aqueous [Zn(C4H13N3)(H2O)3]²⁺, octahedral, singlet, ligand bound by 3 amine N; ligand, in any protonation state: diethylenetriamine | ωB97M-V/SMD//B3LYP-D4 with no outer waters | minimum ligand amine N–Zn bond order (Wiberg): 0.12 | max. Wiberg bond order Zn···N (ligand amine): 0.17 | lowest Zn–OH2 Wiberg bond index: 0.07 | Zn–H₂O Wiberg bond order (highest value): 0.10